compound; functional; remark; point-defect segregation energy from bulk CuAl2 (negative if exothermic) [eV]
diffusion of the pair of substitutional Sn and a vacancy on Al sites along the Σ5 (310)[001] symmetric tilt grain boundary in θ-CuAl2; DFT-r2SCAN; not checked against measurements; -1.09